PBEsol, harmonic predicts that AlBaGe in P6₃/mmc, no. 194 has a PBEsol frequency of the lowest zone-center optical mode (imaginary given as negative) of 44 cm⁻¹, an ω_max(Γ) (PBEsol, no NAC) of 345 cm⁻¹, a PBEsol frequency of the softest cell-doubling mode (negative values denote imaginary modes) of 44 cm⁻¹, a most negative imaginary-mode wavenumber calculated with the PBEsol functional (0 if none) of 0 cm⁻¹, a highest phonon frequency calculated with PBEsol of 345 cm⁻¹ and a mean vibrational frequency calculated with the PBEsol functional of 147 cm⁻¹. PBEsol, harmonic predicts that GaSr₆Ge in P6̄, no. 174 has a PBEsol frequency of the lowest zone-center optical mode (imaginary given as negative) of 61 cm⁻¹, an ω_max(Γ) (PBEsol, no NAC) of 132 cm⁻¹, a PBEsol frequency of the softest cell-doubling mode (negative values denote imaginary modes) of 29 cm⁻¹, a most negative imaginary-mode wavenumber calculated with the PBEsol functional (0 if none) of 0 cm⁻¹, a highest phonon frequency calculated with PBEsol of 140 cm⁻¹ and a mean vibrational frequency calculated with the PBEsol functional of 88 cm⁻¹. PBEsol, harmonic predicts that BaAg2Sn2 in I4/mmm (element: Ba) has a PBEsol frequency of the lowest zone-center optical mode (imaginary given as negative) of -5 cm⁻¹, an ω_max(Γ) (PBEsol, no NAC) of 157 cm⁻¹, a PBEsol frequency of the softest cell-doubling mode (negative values denote imaginary modes) of -6 cm⁻¹ and a highest phonon frequency calculated with PBEsol of 169 cm⁻¹. PBEsol, harmonic predicts that Be₂Au₂Th in I4/mmm, no. 139 (element: Au) has a PBEsol frequency of the lowest zone-center optical mode (imaginary given as negative) of 63 cm⁻¹, an ω_max(Γ) (PBEsol, no NAC) of 452 cm⁻¹, a PBEsol frequency of the softest cell-doubling mode (negative values denote imaginary modes) of 30 cm⁻¹, a most negative imaginary-mode wavenumber calculated with the PBEsol functional (0 if none) of 0 cm⁻¹, a highest phonon frequency calculated with PBEsol of 452 cm⁻¹ and a mean vibrational frequency calculated with the PBEsol functional of 194 cm⁻¹. PBEsol, harmonic predicts that Be₂NbB₂ in I4/mmm, no. 139 has a PBEsol frequency of the lowest zone-center optical mode (imaginary given as negative) of 357 cm⁻¹, an ω_max(Γ) (PBEsol, no NAC) of 827 cm⁻¹, a PBEsol frequency of the softest cell-doubling mode (negative values denote imaginary modes) of 154 cm⁻¹, a most negative imaginary-mode wavenumber calculated with the PBEsol functional (0 if none) of 0 cm⁻¹, a highest phonon frequency calculated with PBEsol of 827 cm⁻¹ and a mean vibrational frequency calculated with the PBEsol functional of 487 cm⁻¹. PBEsol, harmonic predicts that ScKH₂O in P4/mmm, no. 123 has a PBEsol frequency of the lowest zone-center optical mode (imaginary given as negative) of 120 cm⁻¹, an ω_max(Γ) (PBEsol, no NAC) of 1238 cm⁻¹, a PBEsol frequency of the softest cell-doubling mode (negative values denote imaginary modes) of 92 cm⁻¹, a most negative imaginary-mode wavenumber calculated with the PBEsol functional (0 if none) of 0 cm⁻¹, a highest phonon frequency calculated with PBEsol of 1526 cm⁻¹ and a mean vibrational frequency calculated with the PBEsol functional of 474 cm⁻¹. PBEsol, harmonic gives GaLa₃ in Pm3̄m, no. 221 (at: R) a PBEsol frequency of the lowest zone-center optical mode (imaginary given as negative) of 22 cm⁻¹, an ω_max(Γ) (PBEsol, no NAC) of 102 cm⁻¹, a PBEsol frequency of the softest cell-doubling mode (negative values denote imaginary modes) of 32 cm⁻¹, a most negative imaginary-mode wavenumber calculated with the PBEsol functional (0 if none) of 0 cm⁻¹, a highest phonon frequency calculated with PBEsol of 117 cm⁻¹ and a mean vibrational frequency calculated with the PBEsol functional of 72 cm⁻¹. PBEsol, harmonic predicts that PbPd₂Li in Fm3̄m, no. 225 has a PBEsol frequency of the lowest zone-center optical mode (imaginary given as negative) of 104 cm⁻¹, an ω_max(Γ) (PBEsol, no NAC) of 324 cm⁻¹, a PBEsol frequency of the softest cell-doubling mode (negative values denote imaginary modes) of 19 cm⁻¹, a most negative imaginary-mode wavenumber calculated with the PBEsol functional (0 if none) of -24 cm⁻¹ and a highest phonon frequency calculated with PBEsol of 325 cm⁻¹. PBEsol, harmonic gives ScLiCs₂Cl₆ in Fm3̄m, no. 225 a PBEsol frequency of the lowest zone-center optical mode (imaginary given as negative) of 54 cm⁻¹, an ω_max(Γ) (PBEsol, no NAC) of 300 cm⁻¹, a PBEsol frequency of the softest cell-doubling mode (negative values denote imaginary modes) of 39 cm⁻¹, a most negative imaginary-mode wavenumber calculated with the PBEsol functional (0 if none) of 0 cm⁻¹, a highest phonon frequency calculated with PBEsol of 338 cm⁻¹ and a mean vibrational frequency calculated with the PBEsol functional of 138 cm⁻¹. PBEsol, harmonic predicts that BeBaSiO₄ in Cm, no. 8 has a PBEsol frequency of the lowest zone-center optical mode (imaginary given as negative) of 48 cm⁻¹, an ω_max(Γ) (PBEsol, no NAC) of 953 cm⁻¹, a PBEsol frequency of the softest cell-doubling mode (negative values denote imaginary modes) of -44 cm⁻¹, a most negative imaginary-mode wavenumber calculated with the PBEsol functional (0 if none) of -44 cm⁻¹ and a highest phonon frequency calculated with PBEsol of 1042 cm⁻¹. PBEsol, harmonic gives Li₃OF in R3̄m, no. 166 a PBEsol frequency of the lowest zone-center optical mode (imaginary given as negative) of 79 cm⁻¹, an ω_max(Γ) (PBEsol, no NAC) of 641 cm⁻¹, a PBEsol frequency of the softest cell-doubling mode (negative values denote imaginary modes) of 47 cm⁻¹, a most negative imaginary-mode wavenumber calculated with the PBEsol functional (0 if none) of -55 cm⁻¹ and a highest phonon frequency calculated with PBEsol of 705 cm⁻¹. PBEsol, harmonic predicts that Heusler AlHfPd₂ in Fm3̄m, no. 225 has a PBEsol frequency of the lowest zone-center optical mode (imaginary given as negative) of 76 cm⁻¹, an ω_max(Γ) (PBEsol, no NAC) of 239 cm⁻¹, a PBEsol frequency of the softest cell-doubling mode (negative values denote imaginary modes) of 34 cm⁻¹, a most negative imaginary-mode wavenumber calculated with the PBEsol functional (0 if none) of 0 cm⁻¹, a highest phonon frequency calculated with PBEsol of 266 cm⁻¹ and a mean vibrational frequency calculated with the PBEsol functional of 134 cm⁻¹. PBEsol, harmonic gives AlGaB in P3̄m1, no. 164 a PBEsol frequency of the lowest zone-center optical mode (imaginary given as negative) of 60 cm⁻¹, an ω_max(Γ) (PBEsol, no NAC) of 962 cm⁻¹, a PBEsol frequency of the softest cell-doubling mode (negative values denote imaginary modes) of 40 cm⁻¹, a most negative imaginary-mode wavenumber calculated with the PBEsol functional (0 if none) of 0 cm⁻¹, a highest phonon frequency calculated with PBEsol of 962 cm⁻¹ and a mean vibrational frequency calculated with the PBEsol functional of 306 cm⁻¹. PBEsol, harmonic gives Mn₂NH in P4/mmm, no. 123 a PBEsol frequency of the lowest zone-center optical mode (imaginary given as negative) of 172 cm⁻¹, an ω_max(Γ) (PBEsol, no NAC) of 899 cm⁻¹, a PBEsol frequency of the softest cell-doubling mode (negative values denote imaginary modes) of 108 cm⁻¹, a most negative imaginary-mode wavenumber calculated with the PBEsol functional (0 if none) of 0 cm⁻¹, a highest phonon frequency calculated with PBEsol of 923 cm⁻¹ and a mean vibrational frequency calculated with the PBEsol functional of 433 cm⁻¹. PBEsol, harmonic predicts that TcW in Pm3̄m, no. 221 has a PBEsol frequency of the lowest zone-center optical mode (imaginary given as negative) of 74 cm⁻¹, an ω_max(Γ) (PBEsol, no NAC) of 74 cm⁻¹, a PBEsol frequency of the softest cell-doubling mode (negative values denote imaginary modes) of 86 cm⁻¹, a largest imaginary phonon frequency (PBEsol, given as negative, 0 if none) of 0 cm⁻¹, a highest phonon frequency calculated with PBEsol of 229 cm⁻¹ and a mean vibrational frequency calculated with the PBEsol functional of 133 cm⁻¹. PBEsol, harmonic predicts that θ-TaN in P-6m2 has a PBEsol frequency of the lowest zone-center optical mode (imaginary given as negative) of 532 cm⁻¹, an ω_max(Γ) (PBEsol, no NAC) of 555 cm⁻¹, a PBEsol frequency of the softest cell-doubling mode (negative values denote imaginary modes) of 153 cm⁻¹, a most negative imaginary-mode wavenumber calculated with the PBEsol functional (0 if none) of 0 cm⁻¹, a highest phonon frequency calculated with PBEsol of 632 cm⁻¹ and a mean vibrational frequency calculated with the PBEsol functional of 381 cm⁻¹. PBEsol, harmonic predicts that AuScGe in F4̄3m, no. 216 (element: Au) has a PBEsol frequency of the lowest zone-center optical mode (imaginary given as negative) of 166 cm⁻¹, an ω_max(Γ) (PBEsol, no NAC) of 229 cm⁻¹, a PBEsol frequency of the softest cell-doubling mode (negative values denote imaginary modes) of 62 cm⁻¹, a most negative imaginary-mode wavenumber calculated with the PBEsol functional (0 if none) of 0 cm⁻¹, a highest phonon frequency calculated with PBEsol of 269 cm⁻¹ and a mean vibrational frequency calculated with the PBEsol functional of 162 cm⁻¹. PBEsol, harmonic gives Y2S in P4/nmm a PBEsol frequency of the lowest zone-center optical mode (imaginary given as negative) of 75 cm⁻¹, an ω_max(Γ) (PBEsol, no NAC) of 314 cm⁻¹, a PBEsol frequency of the softest cell-doubling mode (negative values denote imaginary modes) of 44 cm⁻¹, a most negative imaginary-mode wavenumber calculated with the PBEsol functional (0 if none) of 0 cm⁻¹, a highest phonon frequency calculated with PBEsol of 317 cm⁻¹ and a mean vibrational frequency calculated with the PBEsol functional of 174 cm⁻¹. PBEsol, harmonic gives TaTiB₄ in Immm, no. 71 a PBEsol frequency of the lowest zone-center optical mode (imaginary given as negative) of 244 cm⁻¹, an ω_max(Γ) (PBEsol, no NAC) of 880 cm⁻¹, a PBEsol frequency of the softest cell-doubling mode (negative values denote imaginary modes) of 138 cm⁻¹, a most negative imaginary-mode wavenumber calculated with the PBEsol functional (0 if none) of 0 cm⁻¹, a highest phonon frequency calculated with PBEsol of 880 cm⁻¹ and a mean vibrational frequency calculated with the PBEsol functional of 516 cm⁻¹. PBEsol, harmonic gives Au₄Pt in I4/m, no. 87 (element: Au) a PBEsol frequency of the lowest zone-center optical mode (imaginary given as negative) of 83 cm⁻¹, an ω_max(Γ) (PBEsol, no NAC) of 145 cm⁻¹, a PBEsol frequency of the softest cell-doubling mode (negative values denote imaginary modes) of 44 cm⁻¹, a most negative imaginary-mode wavenumber calculated with the PBEsol functional (0 if none) of 0 cm⁻¹, a highest phonon frequency calculated with PBEsol of 164 cm⁻¹ and a mean vibrational frequency calculated with the PBEsol functional of 99 cm⁻¹. PBEsol, harmonic predicts that SrRh2B2 in I4/mmm has a PBEsol frequency of the lowest zone-center optical mode (imaginary given as negative) of 100 cm⁻¹, an ω_max(Γ) (PBEsol, no NAC) of 548 cm⁻¹, a PBEsol frequency of the softest cell-doubling mode (negative values denote imaginary modes) of 58 cm⁻¹, a most negative imaginary-mode wavenumber calculated with the PBEsol functional (0 if none) of 0 cm⁻¹, a highest phonon frequency calculated with PBEsol of 643 cm⁻¹ and a mean vibrational frequency calculated with the PBEsol functional of 300 cm⁻¹. PBEsol, harmonic gives NiSmNaO₄ in I4mm, no. 107 a PBEsol frequency of the lowest zone-center optical mode (imaginary given as negative) of 123 cm⁻¹, an ω_max(Γ) (PBEsol, no NAC) of 651 cm⁻¹, a PBEsol frequency of the softest cell-doubling mode (negative values denote imaginary modes) of 57 cm⁻¹, a most negative imaginary-mode wavenumber calculated with the PBEsol functional (0 if none) of 0 cm⁻¹, a highest phonon frequency calculated with PBEsol of 694 cm⁻¹ and a mean vibrational frequency calculated with the PBEsol functional of 313 cm⁻¹. PBEsol, harmonic predicts that ScNbOs2 in Fm-3m has a PBEsol frequency of the lowest zone-center optical mode (imaginary given as negative) of 171 cm⁻¹, an ω_max(Γ) (PBEsol, no NAC) of 293 cm⁻¹, a PBEsol frequency of the softest cell-doubling mode (negative values denote imaginary modes) of 121 cm⁻¹, a most negative imaginary-mode wavenumber calculated with the PBEsol functional (0 if none) of 0 cm⁻¹, a highest phonon frequency calculated with PBEsol of 351 cm⁻¹ and a mean vibrational frequency calculated with the PBEsol functional of 191 cm⁻¹.